First-principles data

| formula | space group | system | functional | remark | result | measured |
|---|---|---|---|---|---|---|
| trigonal tantalum niobium tungsten carbide (TaNb₆WC₄) | P3m1 | -1% biaxial strain in the (0001) plane | r2SCAN meta-GGA | - | V/N 13.7 Å³ per atom | - |
| tetragonal HfZrO₄ (HZO) | I4₁/amd | - | PBE0@PBE | - | theoretical lowest direct band-gap energy E_dir 6.202 eV | - |
| rhombohedral TiSeHBr | R3m | on the lattice of HfSeHBr | evGW0@r2SCAN | - | theoretical lowest direct band-gap energy E_dir 2.297 eV | - |
| SnSSe | Pbcm | - | rVV10 | - | V/N 31.0 Å³ per atom | - |
| HfMo2Se2Te4 | P3m1 | - | DFT-LDA | doubtful: it includes the strain energy of another functional's geometry | enthalpy of formation -0.53 eV per atom | - |
| Hg2Zn3SSe4 | R3m | - | r2SCAN meta-GGA | - | enthalpy of formation -0.58 eV per atom | - |
| pyrochlore V₂Lu₂O₇ | Fd3̄m | at 2 GPa | r2SCAN meta-GGA | - | magnetic moment 0.18 Bohr magnetons per atom | V2Lu2O7 (pyrochlore, Fd-3m) at ambient pressure: saturation moment per atom 0.169 μB (4.2 K) |
| yttrium zirconate pyrochlore | - | +3.6% uniaxial strain along [001] | SevenNet-l3i5 (machine-learned potential) | - | strain-induced change in total energy 13.47 meV/atom; uniaxial stress σ (positive in tension) 8.984 GPa | - |